Within HSE06 hybrid DFT, an O vacancy in the near-interface region of amorphous Al<sub>2</sub>O<sub>3</sub> on (001)-oriented bixbyite In<sub>2</sub>O<sub>3</sub> (0.1 Å from interface 1 in a-Al<sub>2</sub>O<sub>3</sub>, coordinated by 2 Al and 2 In) (remark: one site in one model; shallow levels aren't counted; a nearby site is lower; a lower state of another sort isn't counted; a lower structure may be missing) is found to have a lowest-energy charge state throughout the gap of In<sub>2</sub>O<sub>3</sub> (bixbyite) of 2 e.
The etch step (*O)3SiCl + HCl(g) → (*O)2SiCl2 + *OH (HCl breaking the Si-O back bond) on (101) surface of α-cristobalite SiO<sub>2</sub> with a single-silanol density of 4.9 nm⁻² (1.63 nm² slab model) was studied in rev-vdW-DF2//r2SCAN+rVV10 (remark: r2SCAN+rVV10 missed its lab check on barriers), where its activation barrier relative to the adsorbed reactants equals 1.61 eV, its E<sub>TS</sub> (relative to separated reactants) equals 1.29 eV and its E<sub>a</sub> (reverse) equals 0.37 eV.
the reaction of SiH(SiH<sub>3</sub>)<sub>2</sub>-SiH<sub>3</sub> (a silicon cluster model) with H<sub>3</sub>O⁺ in water that hydrolyzes the Si–Si bond (microsolvated by 3 additional H2O, c(etchant) = 1 mol/L, direct path without an adduct) was studied in PBE0-D3(BJ)/SMD//B3LYP-D4 (remark: this method missed its lab check; the change with temperature is unreliable; probably too high, as the hydronium must stay beside the bond), where its per-bond log10 TST rate (rate in s⁻¹) for 1 M etchant at T = 80 °C equals -16.5 and its per-bond log10 TST rate (rate in s⁻¹) for 1 M etchant at T = 160 °C equals -12.9.
Within optB88-vdW//rev-vdW-DF2, the reaction Ru(CH3NC(CH3)NCH2)(Me-amd)* → Ru(Me-amd)* + CH3NC(CH3)NCH2* on Ru(0001) (Me-amd: N,N'-dimethylacetamidinate) (remark: this method puts whole depositions too far uphill) is found to have a surface reaction energy ΔE, each adsorbate in its own cell of 0.04 eV.
A Ga atom (neighbours O at 1.78, 1.88, 1.91 and 1.94 Å; nearest metal Ga at 2.79 Å; 1.91 Å from the defect) at an O vacancy (charge +1; the missing O was bonded to 3 Ga; nearest metals Ga at 1.8 Å, Ga at 1.8 Å, Ga at 1.9 Å, Ga at 3.4 Å and Ga at 3.5 Å) in amorphous Ga<sub>2</sub>O<sub>3</sub> was studied in LAK on r2SCAN geometries (remark: not checked against measurements; a learned potential made the glass; the isotropic part lacks core polarization; this form is never the stable one in HSE06), where its isotropic hyperfine parameter for ⁶⁹Ga equals 1.0 MHz, its principal value of A(⁶⁹Ga) with the smallest magnitude equals -7.3 MHz, its intermediate-magnitude principal value of the ⁶⁹Ga hyperfine tensor equals -10.1 MHz and its largest-magnitude ⁶⁹Ga A-tensor principal component equals 20.2 MHz.
The reaction [C2H5O]* + MoCl5 → Cl* + [C2H5O]MoCl4 at a full inhibitor layer of ethanol (bound by EtOH + OH* → C2H5O* + H2O; 5.4 per nm²) on amorphous Al<sub>2</sub>O<sub>3</sub> with 7.2 OH/nm² (at a gas pressure of 10 Pa, in a 1.11 nm² simulation cell) was studied in transition-state theory on HSE06-D3(BJ)//r2SCAN+rVV10 (remark: not checked against measurements; from a constrained structure, not a true saddle; in the adsorbed product the ligand only bridges to the surface; one patch of a glass that a learned potential made; the slab has a lower form; with estimated vibrations), where its log10 of the backward rate constant (s⁻¹) at 400 °C equals 3.3.
One Ne atom in amorphous Nb2O5 (at one cell's bottleneck, in a ring of 5 Nb and 5 O atoms, centred 2.13 Å from the nearest atom of the undisturbed glass, closest contact Ne to O 2.33 Å) was studied in rev-vdW-DF2 on r2SCAN+rVV10 geometries (remark: not checked against measurements; a learned potential made the glass), where its permeation energy barrier ΔE<sub>perm</sub> (top of the easiest pathway through the glass, with the free gas as zero) equals 0.82 eV and its activation energy for diffusion, from the most stable site to the top of the easiest path through the glass equals 0.86 eV.
Rh(111): SiH<sub>3</sub>OC(CH<sub>3</sub>)(CHC(CH<sub>3</sub>)(O))* -> SiH<sub>2</sub>OC(CH<sub>3</sub>)(CHC(CH<sub>3</sub>)(O))* + H* was studied in harmonic transition-state theory on r2SCAN+rVV10//rev-vdW-DF2 (remark: the same calculation in rev-vdW-DF2 missed its lab check on barriers; a lower, chelated state may have been missed; the path may rise further; the barrier may be far too high, as the path may not begin at the reactant's lowest pose; it probably has a faster way to split; only an estimate, as no saddle converged; the slab's lower magnetic state isn't used; a reactant or product has no intact minimum; further bonds break past the saddle), where its log10 of the forward rate constant in s⁻¹ at 200 °C equals 0.3, its log10 of the forward rate constant in s⁻¹ at 300 °C equals 2.7 and its log10 of the forward rate constant in s⁻¹ at 400 °C equals 4.4.
Within r2SCAN+rVV10, the reaction Ru(EtCp)2 → C14H17Ru* + H* (by C-H scission; Ru(EtCp)2 = bis(ethylcyclopentadienyl)ruthenium) at a full inhibitor layer of (dimethylamino)trimethylsilane (bound by SiMe3(NMe2) → SiC5H14N* + ½ H2; 2.0 per nm²), less one molecule per cell, on bare tungsten(110) (slab cell with a surface area of 1.48 nm²) (remark: not checked against measurements; other bonds change too) is found to have an apparent activation energy relative to the separated reactants of -3.53 eV, a change in transition-state energy due to the inhibitor (inhibited − uninhibited, most favorable site on each) of 0.49 eV and a ΔE, separated reactants → adsorbed products of -4.55 eV.
An In atom (with a share of the trapped electrons; neighbours O at 2.13, 2.21, 2.22 and 2.42 Å; nearest metal Ga at 2.69 Å; 2.03 Å from the defect) at an O vacancy (charge 0; the missing O was bonded to 1 In, 1 Ga and 1 Zn; nearest metals Ga at 1.4 Å, Zn at 2.0 Å, In at 2.0 Å, In at 3.3 Å and Zn at 3.4 Å) in amorphous multicomponent oxide with In, Ga and Zn cations in a mole ratio of 2:3:1 was studied in LAK on r2SCAN geometries (remark: such values missed their lab check, which had only other elements; a learned potential made the glass; the sign means little, as η is near 1), where its indium-115 quadrupolar coupling C_Q equals -292 MHz and its asymmetry parameter of the nuclear quadrupole interaction equals 0.89.
Within r2SCAN+rVV10//rev-vdW-DF2, the reaction Ti(CH3)(Cp)* → Ti(CH3)* + (Cp)* on N/Ti-terminated TiN(100) (remark: the same calculation in rev-vdW-DF2 missed its lab check; only an estimate, as no saddle converged) is found to have an activation energy (E<sub>a</sub>) relative to the adsorbed reactant state of 2.68 eV.
A N<sub>O</sub>-V<sub>O</sub> pair in o-HfO<sub>2</sub> (Pca2<sub>1</sub>) (ground-state structure at each charge state q) was studied in DD-r2SCAN (remark: not checked against measurements), where its relaxation volume in charge state -1 with the Fermi level at the valence band maximum equals 0.8 Å3, its relaxation volume for q = -1, E<sub>F</sub> at the CBM equals -1.1 Å3, its linear strain dependence of the formation energy under in-plane biaxial tension on (001), defect charge -1, Fermi level pinned at the valence band edge equals -43 meV/% and its ∂E<sub>form</sub>/∂ε for [100] uniaxial loading with free lateral relaxation, tensile strain positive, charge -1, Fermi energy at the VBM equals 12 meV/%.
The etch step (*N)2(*NH)SiF + HF(g) → (*N)2SiF2···*NH2 (HF adding across the Si-N back bond (to *NH)) on β-Si<sub>3</sub>N<sub>4</sub>(0001) (OH: 6.0 nm⁻², NH: 6.0 nm⁻²) (1.50 nm² slab model) was studied in transition-state theory on HSE06-D3(BJ)//r2SCAN+rVV10 with a CCSD(T) cluster correction (remark: r2SCAN+rVV10 missed its lab check on barriers; the surface is metastable, as it has a lower form), where its log10(r/s⁻¹) for barrier crossing per vacant site from the gas at 1 Torr and 25 °C equals -15.0, its log10(r/s⁻¹) for barrier crossing per vacant site from the gas at 1 Torr and 250 °C equals -7.6, its log10(r/s⁻¹) for barrier crossing per vacant site from the gas at 1 Torr and 600 °C equals -3.6, its log10 of the rate constant in s⁻¹ for passage from the adsorbed state through the TS at 25 °C equals -10.3, its log10 of the rate constant in s⁻¹ for passage from the adsorbed state through the TS at 250 °C equals -0.7 and its log10 of the rate constant in s⁻¹ for passage from the adsorbed state through the TS at 600 °C equals 4.4.
Rh(CH<sub>2</sub>CHCH<sub>2</sub>)<sub>2</sub>(a) → Rh(CH<sub>2</sub>CHCH<sub>2</sub>)(a) + CH<sub>2</sub>CHCH<sub>2</sub>(a), RhAl(110), Al/Rh termination was studied in RPBE//rev-vdW-DF2, where its activation energy (E<sub>a</sub>) relative to the adsorbed reactant state equals 0.38 eV.
Within r2SCAN+rVV10, a Cl atom (bonded to 3 Cu of the surface) of the adsorbed product of the step MoOCl4 → MoOCl3* + Cl* on clean (111) surface of copper (coverage = 1.14/nm2) (remark: may be in another magnetic state; the product may have lower forms) is found to have a d<sub>min</sub>(Cl_ads–Cu_surf) of 2.32 angstrom, a largest Cl(adsorbate)–Cu(surface) bond distance of 2.41 angstrom and a height z (z = 0 at the top heavy atom of the adsorbate-free surface) of 1.9 angstrom.
the reaction RuI* → Ru* + I* on Ru/Si-terminated CsCl-type RuSi(110) was studied in harmonic transition-state theory on RPBE//rev-vdW-DF2, where its log10 of the forward rate constant in s⁻¹ at 200 °C equals 7.3, its log10 of the forward rate constant in s⁻¹ at 300 °C equals 8.1, its log10 of the forward rate constant in s⁻¹ at 400 °C equals 8.8 and its log10 k<sub>b</sub> (s⁻¹ per site, unit coverages) at 300 °C equals 10.9.
Within rev-vdW-DF2, a single Ta adatom on 4H-SiC(0001), with one H on each top Si atom (including any reaction with the surface) (remark: the same calculation in r2SCAN+rVV10 missed its lab check; it reacts with the surface, and a lower structure may well be missing) is found to have a −E<sub>ads</sub>, relative to the free atom (positive for stable adsorption) of 3.75 eV.
Within a collision-limit estimate on ωB97M(2)//PBE0-D3(BJ), the gas-phase reaction SiCl3(hmds) → SiCl3 + hmds (hmds: bis(trimethylsilyl)amido) (remark: not checked against measurements) is found to have a log10 of an upper bound on the high-pressure rate constant in s⁻¹ at 200 °C of -31.6, a log10 of an upper bound on the high-pressure rate constant in s⁻¹ at 300 °C of -22.3 and a log10 of an upper bound on the high-pressure rate constant in s⁻¹ at 400 °C of -15.9.
single Sb atom on freestanding pristine monolayer 1H-MoTe<sub>2</sub> was studied in RPBE on r2SCAN+rVV10 geometries (remark: not checked against measurements), where its out-of-plane migration barrier through the layer from the landing site equals 3.05 eV.
Within scalar-relativistic LDA, the isolated neutral Na–Tc diatomic system (lowest-energy electronic solution found, head-on encounter, energy as E<sub>CM</sub>) (remark: not checked against measurements) is found to have a minimum approach distance at an energy of 1 eV of 1.941 angstrom, a minimum approach distance at an energy of 3 eV of 1.763 angstrom, a minimum approach distance at an energy of 10 eV of 1.480 angstrom, a minimum approach distance at an energy of 30 eV of 1.233 angstrom, a minimum approach distance at an energy of 100 eV of 0.947 angstrom and a minimum approach distance at an energy of 300 eV of 0.700 angstrom.
Within PBEsol (partly with r2SCAN force constants) + T-matrix and Boltzmann transport, Sb on Ga's site in zinc-blende GaAs (F-43m) (charge +2, no free-carrier scattering) (remark: the same calculation in r2SCAN missed its lab check on dopants that give free carriers; the defect's scattering is probably a little low; the change in the bonds probably reaches beyond the atoms calculated; from a small supercell, whose images affect the defect strongly) is found to have a concentration of defects at which the phonon thermal conductivity at room temperature falls by 10% of 3.5e+19 per cm³ and a concentration of defects at which the phonon thermal conductivity at room temperature falls by 50% of 5.6e+20 per cm³.
The point defect Al<sub>Ti</sub> in tetragonal SrTiO<sub>3</sub> (charge 0, spin 1/2, about C1 symmetry, nucleus: O with 1 Al at 1.91 Å, 1 Ti at 1.91 Å and 3 Sr at 2.74 to 2.78 Å, 2.62 Å from the atom with the most spin) was studied in r2SCAN on HSE06 geometries (remark: this charge is never the stable one; some of the distortion may be the host's own; in a test radical the isotropic part was over 25% off the all-electron value), where its isotropic part of the ¹⁷O hyperfine tensor equals -14.0 MHz and its oxygen-17 anisotropic hyperfine constant b, defined by A∥ = a + 2b equals -13.6 MHz.
A Zn atom (neighbours O at 1.94, 1.96, 2.01 and 2.03 Å; H at 1.80 Å; nearest metal Zn at 2.85 Å; 1.8 Å from the defect) at interstitial H (charge 0; as H on metal; nearest metals Zn at 1.8 Å, Zn at 1.8 Å, In at 2.1 Å, Zn at 2.9 Å and In at 3.5 Å) in amorphous multicomponent oxide with In, Ga and Zn cations in a mole ratio of 5:1:6 was studied in LAK on r2SCAN geometries (remark: a learned potential made the glass; the structure isn't a minimum in HSE06; the isotropic part lacks core polarization; this form is never the stable one in HSE06), where its isotropic HFCC of ⁶⁷Zn equals -40.0 MHz, its principal ⁶⁷Zn hyperfine coupling constant of smallest magnitude equals -28.5 MHz, its ⁶⁷Zn hyperfine tensor eigenvalue of second-largest magnitude equals -37.2 MHz and its principal value of A(⁶⁷Zn) with the largest magnitude equals -54.2 MHz.
C<sub>6</sub>H<sub>6</sub> adlayer on the Si-terminated Mo<sub>3</sub>Si (110) facet (lateral cell area: 1.35 nm²) was studied in rev-vdW-DF2, where its work function of the adsorbate-covered surface at 0.7 per nm² equals 4.37 eV, its Bader net charge per adsorbed species (mean) at 0.7/nm² equals 0.02 e, its work function of the adsorbate-covered surface at 1.5 per nm² equals 4.22 eV, its Bader net charge per adsorbed species (mean) at 1.5/nm² equals 0.00 e, its work function of the adsorbate-covered surface at 2.2 per nm² equals 4.20 eV and its Bader net charge per adsorbed species (mean) at 2.2/nm² equals -0.01 e.
an isolated pair of neutral Na and Cd atoms (lowest electronic state found, head-on collision, by centre-of-mass energy) was studied in scalar-relativistic LDA (remark: not checked against measurements), where its minimum approach distance at an energy of 1 eV equals 2.168 angstrom, its minimum approach distance at an energy of 3 eV equals 1.882 angstrom, its minimum approach distance at an energy of 10 eV equals 1.542 angstrom, its minimum approach distance at an energy of 30 eV equals 1.260 angstrom, its minimum approach distance at an energy of 100 eV equals 0.986 angstrom and its minimum approach distance at an energy of 300 eV equals 0.733 angstrom.
wurtzite-structure GaN with 33.3% of its cation sites occupied by Gd ((0001)-oriented film at +2% biaxial strain, single Ga<sub>32</sub>Gd<sub>16</sub>N<sub>48</sub> special quasirandom structure) was studied in r2SCAN+rVV10 (remark: not checked against measurements), where its a-axis lattice constant equals 3.472 angstrom and its cell parameter c equals 5.246 angstrom.
the reaction Mo((CH3)3CN)2(N(CH3)2)2* → Mo((CH3)3CN)2(CH3NCH2)(N(CH3)2)* + H* on Mo(110) precovered with 24.0 B per nm² (1.75 nm² cell) was studied in rev-vdW-DF2 (remark: this method missed its lab check on clean surfaces' barriers; the barrier may be too high, as the path starts above the reactants' lowest state; the search may have missed a lower arrangement of the layer), where its activation energy (E<sub>a</sub>) relative to the adsorbed reactant state equals 1.66 eV, its reverse reaction barrier with respect to separately adsorbed products equals 2.07 eV and its apparent activation barrier, referenced to the gas-phase reactant equals -2.27 eV.
gaseous NiOF (name: fluorooxonickel) was studied in ωB97X-D3(BJ), where its zero-point energy E<sub>ZP</sub> equals 0.116 eV.
a vacuum-separated ZrO<sub>2</sub> (100) slab containing 6 cation planes and constructed from the nonpolar orthorhombic structure (space group Pbcn) (planes indexed using lattice constants 5.0, 5.6, 5.2 Å, after adsorption of 2 H<sub>2</sub>O on each face of the 29 Å² cell) was studied in one-shot HSE06 on r2SCAN+rVV10 orbitals and geometries (remark: not checked against measurements; the Pbcn crystal isn't quite a minimum), where its relative energy (references: bulk monoclinic P21/c and free H<sub>2</sub>O, 0 K) equals 117.1 meV per cation.
The reaction O-[C3H9Si]* + HfCl4 → O-HfCl3* + [C3H9Si]Cl at a full inhibitor layer of (dimethylamino)trimethylsilane (bound by SiMe3(NMe2) + H* → SiC3H9* + C2H7N; 3.4 per nm²) on amorphous TiO<sub>2</sub> with 4.1 OH/nm² (slab cell with a surface area of 1.46 nm²) was studied in optB88-vdW//r2SCAN+rVV10 (remark: not checked against measurements; one patch of a glass that a learned potential made; the top may be a constrained point on the way into the layer), where its apparent activation energy relative to the separated reactants equals -0.12 eV.
Within PBEsol (partly with r2SCAN force constants) + T-matrix and Boltzmann transport, the point defect Y<sub>Ga</sub> in α-GaN (defect charge q = 0, orientation-averaged) (remark: the same calculation in r2SCAN missed its lab check; from a small supercell, whose images affect the defect strongly) is found to have a concentration of defects at which the phonon thermal conductivity at room temperature falls by 10% of 7.5e+18 per cm³ and a concentration of defects at which the phonon thermal conductivity at room temperature falls by 50% of 1.2e+20 per cm³.
Within HSE06 hybrid DFT, the point defect La<sub>Mo</sub> in 2H-MoS<sub>2</sub> (remark: the carriers may be the host's own; not converged with the cell's size; not checked against measurements) is found to have a ZPL energy for electron capture by the 0 charge state of 1.14 eV, a relaxation energy for electron capture in charge state 0 of 0.02 eV, a free-to-bound emission peak (radiative electron capture, initial q = 0) of 1.12 eV and a free-to-bound emission linewidth at room temperature (electron capture in charge state 0) of 0.08 eV.